Simulation summary

| Compound | Space group | Case | Functional | Remark | Result |
|---|---|---|---|---|---|
| m-HfO2 | - | nearest-neighbor O_i–W_Hf pair, charge -1, spin 1/2, about C1 symmetry, nucleus: O with 1 W at 2.05 Å, 2 Hf at 2.06 to 2.09 Å and 1 O at 2.33 Å, 2.05 Å from the atom with the most spin | DD-PBE0 on HSE06 geometries | - | a_iso(¹⁷O) -0.98 MHz; A_dip(¹⁷O) (A∥ = A_iso + 2A_dip) -3.62 MHz; site spin magnetisation (Voronoi-cell integration) 0.018 electrons |
| alpha-Al2O3 | R-3c | C on Al's site next to Mg on Al's site, charge +3, spin 3/2, about C1 symmetry, nucleus: O with 3 Al at 1.88 to 2.02 Å, with the most spin | PBEsol on HSE06 geometries | the ground state is unsure | a_iso(¹⁷O) -9.97 MHz; A_dip(¹⁷O) (A∥ = A_iso + 2A_dip) -28.8 MHz; eQV_zz/h at the ¹⁷O nucleus -7.60 MHz; site spin magnetisation (Voronoi-cell integration) 0.606 electrons |